Simulation summary

formula	system	theory	remark	transition level above valence band of monoclinic ZrO2 (0/-2) [eV]
O interstitial defect in the vicinity of the monoclinic ZrO2(001)/a-SiO2 interface	2.4 Å into the monoclinic ZrO2 from interface 1, bonded to 1 O at charge +2, bonded to 1 Si + 1 Zr at charge -2	HISS	one site in one model; the defect moves or rebonds away from this site; the same calculation in HSE06 missed its lab check	2.77